Relaxed structures from a DFT study of interstitial Zn at the Ga core of the perfect 60° dislocation in GaAs (F-43m)

They can include metastable forms and reference structures, such as a clean host or a free molecule. Learned potentials proposed many of the starting structures, and made any amorphous part.

The defect in the dipole's cell (As288Ga288Zn, charge +1), relaxed in r2SCAN:
577
Lattice="18.9511 -19.7375 -0.8986 22.6495 19.7375 0.508 0 0 16.0337" pbc="T T T"
As 24.849 -0.415 -0.18
As 23.019 -3.694 0.021
Ga 18.33 -2.873 0
Ga 25.33 -2.858 0.036
Ga 23.182 -6.161 0.146
As 16.092 -3.748 0.085
As 20.649 -16.853 0.203
Ga 23.027 -16.019 0.202
As 23.189 -13.552 0.235
As 25.605 -10.267 0.233
Ga 20.928 -9.444 0.223
As 20.874 -6.982 0.164
As 27.957 -6.912 0.214
Ga 16.265 -6.189 0.222
As 30.341 -3.427 0.21
Ga 16.138 -16.024 0.26
As 16.279 -13.573 0.322
Ga 25.553 -12.759 0.252
Ga 18.583 -12.732 0.262
As 18.624 -10.277 0.265
Ga 27.952 -9.433 0.275
Ga 30.301 -5.989 0.28
Ga 14.068 -9.475 0.383
As 14.009 -7.054 0.387
Ga 11.641 -3.013 0.412
As 11.133 -0.64 0.386
As 11.784 -10.281 0.509
Ga 32.901 -2.777 0.473
Ga 9.471 -6.366 0.618
As 33.694 -0.381 0.649
As 40.449 -0.432 0.642
As 7.158 -7.046 0.723
As 9.467 -3.984 0.746
Ga 36.057 0.448 0.655
As 36.48 2.88 0.831
Ga 5.17 -2.851 0.874
Zn 30.555 0.815 0.91
Ga 1.213 0.447 1.035
Ga 32.112 4.007 0.994
Ga 34.444 7.052 0.957
As 5.71 -0.435 1.07
Ga 8.133 0.337 1.067
As 8.819 2.749 1.139
As 29.894 3.126 1.135
As 32.126 6.388 1.056
Ga 27.553 7.084 1.248
Ga 29.809 10.284 1.161
Ga 11.352 3.457 1.27
As 11.311 6.008 1.255
Ga 13.645 6.929 1.333
As 13.652 9.452 1.281
As 27.515 9.503 1.261
Ga 15.998 10.273 1.35
As 16.062 12.76 1.35
Ga 25.328 13.595 1.338
Ga 25.447 3.746 1.432
As 18.398 6.157 1.414
As 25.306 6.192 1.36
Ga 20.704 6.986 1.411
As 20.664 9.448 1.378
Ga 22.968 10.285 1.352
As 23.024 12.743 1.378
Ga 18.422 13.556 1.391
As 18.631 16.021 1.444
As 25.503 16.047 1.417
As 14.439 -0.537 1.549
As 16.245 2.839 1.47
As 23.206 2.867 1.52
Ga 18.548 3.691 1.502
Ga 21.005 16.869 1.455
Ga 16.669 0.392 1.676
As 21.351 -0.437 1.761
Ga 23.604 0.429 1.759
As 28.383 -0.331 1.867
As 19.511 -3.712 2.026
Ga 21.789 -2.877 1.993
As 26.601 -3.65 2.084
Ga 14.926 -2.923 2.07
Ga 28.945 -2.767 2.148
Ga 19.543 -16.016 2.216
Ga 22.041 -12.727 2.239
As 22.092 -10.262 2.229
Ga 24.422 -9.447 2.227
As 17.415 -7.011 2.226
As 24.387 -6.97 2.166
Ga 19.694 -6.168 2.16
Ga 26.715 -6.13 2.196
As 17.211 -16.876 2.252
As 19.711 -13.558 2.26
Ga 15.176 -12.731 2.34
As 29.115 -10.31 2.299
Ga 17.479 -9.458 2.274
As 31.472 -6.874 2.319
As 15.195 -10.296 2.372
Ga 12.866 -6.264 2.408
As 12.743 -3.851 2.396
Ga 10.631 -9.523 2.536
Ga 33.854 -6.125 2.45
As 34.031 -3.642 2.496
As 10.608 -7.124 2.596
Ga 36.471 -2.863 2.555
Ga 32.731 0.704 2.597
As 37.042 -0.441 2.668
Ga 39.4 0.424 2.664
Ga 6.07 -6.203 2.751
Ga 8.458 -3.088 2.791
As 6.156 -3.772 2.855
Ga 35.446 3.78 2.853
As 35.533 6.205 2.937
As 2.276 -0.409 3.04
As 33.145 3.081 2.951
As 9.045 -0.722 3.094
Ga 4.652 0.442 3.072
As 5.205 2.87 3.105
Ga 7.652 3.627 3.137
Ga 30.976 7.112 3.088
As 30.956 9.514 3.144
Ga 28.77 3.854 3.196
As 7.757 6.119 3.163
As 28.708 6.278 3.217
Ga 10.136 6.897 3.238
As 12.663 2.711 3.313
As 24.107 9.46 3.349
Ga 12.483 10.328 3.265
Ga 26.387 10.313 3.28
As 26.421 12.748 3.327
Ga 13.142 0.242 3.431
Ga 30.402 0.22 3.355
As 26.588 2.895 3.438
Ga 14.982 3.642 3.431
As 14.873 6.128 3.361
As 21.875 6.164 3.42
Ga 17.201 6.97 3.404
Ga 24.154 7.01 3.368
As 17.175 9.448 3.364
Ga 19.504 10.267 3.382
As 19.569 12.733 3.395
Ga 21.898 13.569 3.391
Ga 24.434 16.895 3.436
As 19.758 2.861 3.532
Ga 22.033 3.707 3.508
As 22.099 16.028 3.454
As 17.889 -0.442 3.727
Ga 20.15 0.414 3.726
As 24.783 -0.44 3.8
Ga 27.008 0.468 3.786
As 23.001 -3.712 4.028
Ga 18.328 -2.876 4.007
Ga 25.305 -2.872 4.041
As 16.09 -3.752 4.093
As 20.649 -16.854 4.215
Ga 23.027 -16.019 4.213
As 23.189 -13.552 4.244
As 25.605 -10.267 4.242
Ga 20.923 -9.451 4.231
As 20.866 -6.991 4.172
As 27.956 -6.909 4.225
Ga 16.261 -6.194 4.23
Ga 23.173 -6.173 4.154
As 30.345 -3.396 4.22
Ga 16.12 -16.032 4.265
As 16.274 -13.579 4.33
Ga 25.553 -12.758 4.261
Ga 18.577 -12.738 4.27
As 18.619 -10.283 4.274
Ga 27.952 -9.43 4.285
Ga 30.299 -5.97 4.295
Ga 14.06 -9.485 4.39
As 14.005 -7.062 4.395
Ga 11.641 -3.014 4.419
As 11.133 -0.641 4.393
As 11.776 -10.298 4.515
Ga 32.922 -2.704 4.489
Ga 9.47 -6.367 4.626
As 7.157 -7.048 4.731
As 40.449 -0.434 4.669
As 33.597 -0.296 4.663
Ga 35.975 0.436 4.672
As 9.467 -3.985 4.753
As 36.463 2.866 4.832
Ga 5.169 -2.851 4.884
Ga 32.103 3.937 5.011
Ga 34.429 7.032 4.961
As 5.707 -0.435 5.08
Ga 8.132 0.337 5.076
Ga 1.211 0.447 5.053
As 8.819 2.749 5.148
As 32.117 6.333 5.058
As 29.868 3.087 5.194
Ga 27.559 7.067 5.239
Ga 29.808 10.281 5.17
Ga 11.353 3.457 5.278
As 11.311 6.008 5.263
Ga 13.646 6.929 5.341
As 13.653 9.452 5.289
As 27.518 9.49 5.261
Ga 25.328 13.593 5.348
Ga 25.437 3.739 5.43
As 18.399 6.156 5.423
As 25.306 6.186 5.366
Ga 20.705 6.986 5.419
As 20.664 9.448 5.387
Ga 15.998 10.275 5.359
Ga 22.968 10.285 5.361
As 23.023 12.743 5.387
As 16.062 12.763 5.362
Ga 18.422 13.56 5.402
As 25.502 16.046 5.427
As 16.247 2.839 5.479
As 23.198 2.861 5.529
Ga 18.549 3.69 5.511
As 18.625 16.024 5.462
Ga 21 16.869 5.469
As 14.44 -0.538 5.557
Ga 16.669 0.391 5.685
As 21.344 -0.44 5.774
Ga 23.599 0.42 5.768
Ga 30.259 0.729 5.784
As 28.146 -0.359 5.894
As 19.507 -3.716 6.035
Ga 21.784 -2.881 6.002
As 26.583 -3.665 6.086
Ga 14.926 -2.924 6.078
Ga 28.913 -2.742 6.143
Ga 19.534 -16.019 6.224
Ga 22.036 -12.732 6.248
As 22.087 -10.267 6.238
Ga 24.417 -9.453 6.236
As 17.412 -7.014 6.235
As 24.377 -6.98 6.174
Ga 19.691 -6.171 6.168
Ga 26.702 -6.139 6.203
As 17.199 -16.879 6.258
As 19.706 -13.561 6.268
Ga 15.169 -12.736 6.346
As 29.115 -10.311 6.307
Ga 17.475 -9.461 6.282
As 31.472 -6.876 6.324
As 15.191 -10.3 6.379
Ga 12.866 -6.266 6.416
As 12.743 -3.853 6.404
Ga 10.632 -9.524 6.542
Ga 33.85 -6.112 6.458
As 34.018 -3.627 6.509
As 10.608 -7.125 6.602
Ga 36.455 -2.857 6.572
As 36.996 -0.431 6.684
Ga 39.367 0.423 6.679
Ga 32.508 0.685 6.685
Ga 6.071 -6.205 6.759
Ga 8.46 -3.089 6.798
As 6.158 -3.774 6.862
Ga 35.434 3.771 6.852
As 35.527 6.197 6.942
As 33.147 3.041 6.97
As 9.048 -0.723 7.101
As 2.273 -0.409 7.055
Ga 4.65 0.443 7.084
As 5.204 2.87 7.114
Ga 7.652 3.627 7.146
Ga 30.984 7.104 7.087
As 30.959 9.509 7.148
Ga 28.736 3.904 7.192
As 7.757 6.119 7.172
As 28.701 6.312 7.237
Ga 10.136 6.897 7.246
As 12.664 2.71 7.322
Ga 12.483 10.328 7.272
Ga 26.393 10.3 7.285
As 26.424 12.739 7.333
Ga 13.144 0.242 7.44
Ga 14.983 3.642 7.439
As 14.873 6.128 7.369
As 21.877 6.162 7.429
Ga 17.2 6.971 7.413
Ga 24.157 7.008 7.373
As 17.174 9.449 7.373
As 24.108 9.458 7.356
Ga 19.503 10.268 7.391
As 19.567 12.735 7.406
Ga 21.896 13.569 7.4
Ga 24.431 16.897 7.445
As 19.758 2.86 7.543
As 26.57 2.922 7.457
Ga 22.034 3.706 7.518
As 22.096 16.028 7.466
As 17.888 -0.442 7.739
Ga 20.148 0.413 7.739
As 24.762 -0.434 7.834
Ga 26.966 0.508 7.811
As 23 -3.71 8.037
Ga 18.328 -2.876 8.017
Ga 25.303 -2.867 8.044
As 16.09 -3.751 8.102
As 20.642 -16.855 8.223
Ga 23.023 -16.02 8.221
Ga 20.921 -9.452 8.239
As 20.865 -6.991 8.181
As 27.951 -6.916 8.229
Ga 16.262 -6.192 8.238
Ga 23.172 -6.173 8.162
As 30.323 -3.425 8.208
Ga 16.113 -16.035 8.271
As 16.269 -13.581 8.337
As 23.186 -13.554 8.252
Ga 25.551 -12.761 8.27
Ga 18.573 -12.74 8.277
As 18.617 -10.284 8.282
As 25.603 -10.271 8.25
Ga 27.949 -9.434 8.292
Ga 30.291 -5.979 8.295
Ga 14.063 -9.481 8.398
As 14.006 -7.059 8.403
Ga 11.642 -3.016 8.427
As 11.136 -0.642 8.401
As 11.78 -10.291 8.523
Ga 32.868 -2.728 8.5
Ga 9.472 -6.368 8.633
As 7.159 -7.05 8.738
As 40.424 -0.431 8.682
As 33.488 -0.308 8.681
Ga 35.897 0.442 8.678
As 9.468 -3.986 8.761
As 36.451 2.865 8.837
Ga 5.172 -2.85 8.889
Ga 32.13 3.961 9.001
Ga 34.437 7.04 8.966
As 5.714 -0.436 9.086
Ga 8.136 0.337 9.082
Ga 1.197 0.447 9.064
As 32.125 6.351 9.067
As 8.821 2.75 9.155
As 29.884 3.134 9.172
Ga 29.811 10.279 9.175
Ga 11.354 3.457 9.286
As 11.311 6.008 9.271
Ga 13.646 6.929 9.348
Ga 27.559 7.073 9.265
As 13.652 9.452 9.296
As 27.519 9.494 9.278
Ga 25.329 13.594 9.349
As 18.399 6.155 9.431
As 25.304 6.198 9.382
Ga 20.705 6.985 9.426
As 20.664 9.447 9.394
Ga 15.996 10.279 9.367
Ga 22.968 10.284 9.366
As 23.026 12.741 9.392
As 16.058 12.77 9.369
Ga 18.419 13.563 9.412
As 25.505 16.045 9.431
As 16.247 2.839 9.489
As 23.199 2.865 9.545
Ga 18.55 3.69 9.521
Ga 25.432 3.755 9.45
As 18.618 16.028 9.474
Ga 20.992 16.869 9.479
As 14.441 -0.537 9.567
Ga 16.671 0.392 9.697
As 21.337 -0.439 9.794
As 28.248 -0.355 9.822
Ga 23.587 0.425 9.792
As 19.509 -3.714 10.045
Ga 21.786 -2.879 10.012
Ga 30.246 0.91 10.015
As 26.592 -3.654 10.09
Ga 14.927 -2.922 10.088
Ga 28.936 -2.767 10.142
Ga 19.531 -16.019 10.232
As 22.088 -10.265 10.246
Ga 24.419 -9.45 10.244
As 17.414 -7.011 10.244
As 24.382 -6.974 10.182
Ga 19.693 -6.169 10.177
Ga 26.709 -6.134 10.208
As 17.192 -16.88 10.266
As 19.704 -13.56 10.276
Ga 22.036 -12.73 10.256
As 29.114 -10.313 10.315
Ga 17.479 -9.458 10.29
As 31.469 -6.882 10.327
Ga 15.175 -12.729 10.355
As 15.194 -10.294 10.388
Ga 12.867 -6.263 10.425
As 12.744 -3.851 10.413
Ga 33.846 -6.114 10.469
As 34 -3.625 10.518
Ga 10.636 -9.521 10.55
As 10.61 -7.122 10.611
Ga 36.437 -2.857 10.58
As 36.933 -0.422 10.694
Ga 39.334 0.425 10.689
Ga 32.539 0.725 10.728
Ga 6.072 -6.202 10.764
Ga 8.461 -3.088 10.806
As 6.159 -3.772 10.869
Ga 35.455 3.789 10.859
As 33.167 3.074 10.975
As 35.533 6.211 10.951
As 9.049 -0.721 11.109
As 2.284 -0.413 11.053
Ga 4.658 0.442 11.087
As 5.205 2.869 11.121
Ga 30.993 7.113 11.096
Ga 7.652 3.627 11.153
Ga 28.765 3.892 11.208
As 7.757 6.118 11.18
As 30.961 9.515 11.158
As 12.663 2.711 11.329
As 28.716 6.305 11.256
Ga 10.136 6.896 11.254
Ga 12.482 10.325 11.279
Ga 26.385 10.32 11.289
As 26.422 12.753 11.339
Ga 13.143 0.243 11.448
Ga 14.982 3.642 11.448
As 14.873 6.128 11.377
As 21.873 6.166 11.439
Ga 17.2 6.97 11.419
Ga 24.151 7.016 11.385
As 17.175 9.447 11.378
As 24.106 9.465 11.366
Ga 19.504 10.265 11.397
As 19.571 12.731 11.41
Ga 21.899 13.566 11.405
Ga 24.437 16.893 11.45
As 26.593 2.923 11.461
Ga 22.033 3.71 11.531
As 22.102 16.024 11.468
As 19.759 2.863 11.555
As 17.89 -0.439 11.753
As 24.821 -0.425 11.829
Ga 20.15 0.417 11.757
Ga 27.041 0.512 11.776
As 23.01 -3.702 12.046
Ga 18.331 -2.874 12.027
As 16.092 -3.748 12.111
Ga 25.318 -2.863 12.054
As 20.647 -16.854 12.227
Ga 23.026 -16.019 12.227
Ga 20.925 -9.447 12.248
As 20.87 -6.986 12.19
As 27.95 -6.918 12.238
Ga 16.264 -6.189 12.247
Ga 23.178 -6.166 12.17
As 30.318 -3.441 12.223
Ga 16.122 -16.031 12.284
As 16.272 -13.577 12.347
As 23.187 -13.553 12.259
Ga 25.551 -12.76 12.278
Ga 18.577 -12.736 12.287
As 18.62 -10.28 12.29
As 25.602 -10.27 12.258
Ga 27.948 -9.436 12.3
Ga 30.292 -5.996 12.303
Ga 14.067 -9.477 12.407
As 14.008 -7.055 12.412
Ga 11.642 -3.013 12.436
As 11.135 -0.639 12.41
As 11.783 -10.286 12.533
Ga 32.839 -2.751 12.517
Ga 9.473 -6.364 12.642
As 7.159 -7.043 12.745
As 40.449 -0.437 12.661
As 33.418 -0.308 12.736
Ga 35.884 0.461 12.718
As 9.468 -3.982 12.77
Ga 5.173 -2.851 12.898
As 36.454 2.877 12.851
Ga 32.153 3.972 13.01
Ga 34.443 7.046 12.978
As 5.714 -0.436 13.094
Ga 8.136 0.337 13.091
Ga 1.213 0.447 13.057
As 32.13 6.361 13.08
As 8.82 2.749 13.164
As 29.922 3.118 13.211
Ga 29.811 10.288 13.181
Ga 11.353 3.457 13.294
As 11.311 6.007 13.279
Ga 27.547 7.103 13.254
As 13.652 9.449 13.304
As 27.513 9.518 13.276
As 18.397 6.157 13.44
As 25.306 6.199 13.384
Ga 13.646 6.928 13.357
Ga 20.703 6.987 13.436
As 20.664 9.448 13.403
Ga 15.998 10.271 13.373
Ga 22.968 10.286 13.377
As 23.025 12.743 13.403
As 16.063 12.758 13.37
Ga 18.423 13.556 13.414
Ga 25.329 13.594 13.362
As 25.506 16.046 13.441
As 16.245 2.841 13.497
Ga 18.547 3.692 13.53
Ga 25.447 3.755 13.458
As 18.626 16.02 13.466
Ga 21.001 16.865 13.479
As 14.437 -0.536 13.575
As 23.212 2.868 13.551
Ga 16.665 0.393 13.704
As 21.371 -0.43 13.799
As 28.285 -0.354 13.835
Ga 23.633 0.432 13.794
Ga 21.795 -2.873 14.022
As 19.516 -3.708 14.053
As 26.604 -3.647 14.103
Ga 14.927 -2.92 14.096
Ga 19.541 -16.015 14.239
As 24.387 -6.968 14.191
Ga 19.697 -6.164 14.185
Ga 26.715 -6.13 14.219
Ga 28.954 -2.776 14.172
Ga 30.227 0.951 14.239
As 17.206 -16.875 14.273
As 19.71 -13.557 14.284
Ga 22.04 -12.727 14.264
As 22.092 -10.261 14.254
As 29.114 -10.313 14.324
Ga 17.483 -9.454 14.299
Ga 24.422 -9.446 14.253
As 17.418 -7.007 14.252
As 31.472 -6.885 14.337
Ga 15.182 -12.723 14.366
As 15.198 -10.289 14.397
Ga 12.869 -6.26 14.433
As 12.744 -3.848 14.422
Ga 33.854 -6.132 14.469
As 34.024 -3.649 14.503
Ga 10.639 -9.513 14.56
As 10.612 -7.116 14.62
Ga 36.464 -2.868 14.577
As 37.024 -0.44 14.657
Ga 39.392 0.426 14.668
Ga 6.072 -6.203 14.775
Ga 8.46 -3.088 14.816
Ga 32.652 0.761 14.846
As 6.158 -3.773 14.879
Ga 35.48 3.799 14.881
As 33.178 3.122 15.004
As 35.539 6.22 14.965
As 9.046 -0.722 15.119
As 2.28 -0.41 15.059
Ga 4.655 0.442 15.095
As 5.205 2.87 15.128
Ga 30.991 7.134 15.104
Ga 7.652 3.627 15.162
Ga 28.782 3.979 15.218
As 7.757 6.118 15.188
As 28.701 6.369 15.241
As 30.964 9.532 15.164
As 12.662 2.711 15.339
Ga 10.136 6.895 15.263
Ga 12.483 10.322 15.288
Ga 26.388 10.312 15.304
As 14.872 6.129 15.386
As 21.875 6.165 15.445
Ga 17.199 6.97 15.429
Ga 24.154 7.013 15.394
As 17.174 9.447 15.388
As 24.107 9.462 15.375
Ga 19.503 10.266 15.406
As 19.57 12.732 15.418
As 26.422 12.748 15.352
Ga 21.898 13.568 15.415
Ga 13.141 0.242 15.458
As 26.622 2.948 15.466
Ga 14.981 3.643 15.457
Ga 22.034 3.709 15.535
As 22.102 16.026 15.476
Ga 24.436 16.896 15.458
As 19.759 2.863 15.558
As 17.89 -0.439 15.753
Ga 20.151 0.417 15.753
Ga 27.069 0.537 15.786
